Simulation summary

When Ba2NiPtRu2Ge4 (#115) (m/n superlattice, m = 1, n = 1) is calculated with r²SCAN, the heat of formation is -0.61 eV atom⁻¹.
We ran r2SCAN+SOC on LaAuInGa2 (#44) (remark: doubtful: it includes the strain energy of another functional's geometry) and found that its heat of formation is -0.70 eV atom⁻¹.